Calculated properties

According to DFT (r2SCAN), AlO(OH) in P212121 has a crystal density of 3.57 g cm⁻³, an energy relative to competing phases of 34 meV/atom and a cohesive energy of 5.37 eV/atom. Experimentally, AlO(OH) (orthorhombic) has a density of 3.44 g/cm³.
At the r2SCAN+rVV10 level, SrCuO2 in P42/mmc shows a crystal density of 5.67 g cm⁻³, an energy relative to competing phases of 26 meV/atom and a cohesive energy of 4.91 eV/atom. In experiments on SrCuO2 (Cmcm), the density is 5.32 g/cm³ (single crystal, X-ray density).
At the r2SCAN+rVV10 level, Rb2CuInCl6 in R-3m shows a crystal density of 3.63 g cm⁻³, an energy relative to competing phases of 20 meV/atom and a cohesive energy of 3.30 eV/atom.
According to r2SCAN+rVV10, TlRe3Se5 in P-1 has a crystal density of 9.23 g cm⁻³, an energy relative to competing phases of 38 meV/atom and a cohesive energy of 4.84 eV/atom.